Simulation summary

r2SCAN molecular dynamics predicts that the recoil ejection of Mo from the surface of (110) surface of molybdenum, initially bare, with 21.5 hydrogen atoms added per square nanometer (kick along the outward normal to Mo, 10 Mo-Mo and 4 Mo-H bonds to the surface, 1.17 Å below the highest atom, 0.84 nm² cell at 0 K, one trajectory at 10.13 eV recoil) has a displacement of Mo along the outward surface normal after 13.22 fs of 0.58 Å, a displacement of Mo along the outward surface normal after 23.97 fs of 1.01 Å, a displacement of Mo along the outward surface normal after 37.17 fs of 1.52 Å, a displacement of Mo along the outward surface normal after 52.57 fs of 2.06 Å, a displacement of Mo along the outward surface normal after 67.97 fs of 2.54 Å and a displacement of Mo along the outward surface normal after 85.57 fs of 3.00 Å.